monoclinic intermetallic Ru4Ag2CuNi5 (space group No. 8) was studied in PET-OMat-S (machine-learned potential), where its volume equals 13.2 A^3/atom.
Within PBEsol, orthorhombic hafnium vanadium tin oxide HfVSn2O8 (space group No. 71) is found to have a volume of 11.7 A^3/atom.
monoclinic Pd8Si2S (space group No. 12) was studied in r2SCAN, where its volume equals 14.6 A^3/atom.
Within HSE06, monoclinic Cu3AgSb4S8 (space group No. 6) is found to have a volume of 21.7 A^3/atom.
Within r2SCAN, cubic intermetallic WMo2Cr (space group No. 216) is found to have a volume of 14.8 A^3/atom.
Within PBEsol, monoclinic ordered KTe0.5Se1.5 (space group No. 14) is found to have a volume of 34.5 A^3/atom.
orthorhombic lead cadmium telluride Pb4CdTe5 (space group No. 71) was studied in PBEsol, where its volume equals 32.2 A^3/atom.
Within MACE-MPA-0 (machine-learned potential), tetragonal intermetallic Ni2Al3 (space group No. 139) is found to have a volume of 12.7 A^3/atom.